Computed values

[r²SCAN+U] Y3MoO7 (No. 20): atomic volume = 13 Å3/atom